Formula, Space group, Functional, Remark, Magnetization M [μB per atom], measured
AgHg2BSe4, I-4, r2SCAN+rVV10, -, 0.0, -
LaAu, Pnma, r2SCAN, -, 0.0, -
ThAgPO, P4/nmm, r2SCAN, -, 0.0, -
Ba2SiTe4, P21/m, r2SCAN, -, 0.0, -
AgSn3Te4, P2/c, r2SCAN+rVV10, -, 0.0, -
ZrSn2Se4, Pbam, r2SCAN+rVV10, -, 0.0, -
Nb2Fe3Co, P63/mmc, r2SCAN, -, 1.5, -
K2SiN2, Ibam, r2SCAN, -, 0.0, -
SmVSb3, Pbcm, r2SCAN, 4f moments left out, 0.0, -
K3TeCl, P21/m, r2SCAN+rVV10, -, 0.0, -
Gd3Ni7B2, P63/mmc, r2SCAN, the magnetic order is undecided, 0.6, "saturation moment per atom 1.74 μB (4.2 K, at 7 T)"
NiAsO3, R3, r2SCAN+U, -, 0.0, -